Simulation summary

compound; space group; case; method; remark; result
monoclinic BaPbBiTaO6; Cm; -; PBEsol; -; calculated E_g (direct) 2.386 eV
monoclinic C6Br4O6Ru2; C2/m; at 1 gigapascals; HSE06+D3(BJ); -; calculated energy band gap 3.51 eV
Pd2AgZn; Fm-3m; -; PET-OMAD-S (machine-learned potential); -; volume 14.7 Å^3/atom
tetragonal LaCu3Si; P4mm; -; PBEsol; without LO-TO splitting; highest phonon wavenumber at q = 0 (without LO–TO splitting) 328 cm-1
orthorhombic V4NiPd; Cmmm; (001) in-plane biaxial strain of +3%, no out-of-plane cell relaxation; PBEsol; -; lowest zone-center optical phonon frequency (negative if imaginary) 75.13 cm-1
tetragonal Ta2Cu2In; I4/mmm; -; r2SCAN; -; "electronic DOS in a window of about ±0.2 eV centered on the Fermi energy 0.897 states/eV per atom; direction-averaged Drude plasma frequency 4.992 eV; intraband plasma energy for polarisation parallel to the basal plane 5.382 eV; intraband plasma frequency ω_p (E ∥ c) 4.104 eV; bulk resistivity × MFP, directional mean 9.041 10⁻¹⁶ Ω m²; in-plane ρλ product 8.215 10⁻¹⁶ Ω m²"
rhombohedral NiRhF6; R-3; (0001) in-plane biaxial strain of +2.4%, no out-of-plane cell relaxation; r2SCAN; -; "maximum local spin moment 1.802 Bohr magnetons; strain energy E_s 3.276 meV per atom; average in-plane stress (tensile positive) 1.734 GPa"
monoclinic CaO2; C2/c; (001) in-plane biaxial strain of -4.5%, no out-of-plane cell relaxation; PBEsol; -; "strain energy E_s 44.21 meV per atom; average in-plane stress (tensile positive) -13.72 GPa"
cubic SrCu5; F-43m; -; r2SCAN; -; E_f 0.09 eV per atom
trigonal InAl5As3Bi3; P3m1; fixed InAl5As3Sb3 cell; SevenNet-l3i5 (machine-learned potential); without LO-TO splitting; highest phonon wavenumber at q = 0 (without LO–TO splitting) 337 cm-1
cubic HfRuRhGa; F-43m; -; SCAN; -; electronic DOS in a window of about ±0.2 eV centered on the Fermi energy 0.083 states/eV per atom
tetragonal MgAg2SnSe4; P-42m; under uniaxial strain of -3% in the [001] direction; r2SCAN; without LO-TO splitting; highest phonon wavenumber at q = 0 (without LO–TO splitting) 279 cm-1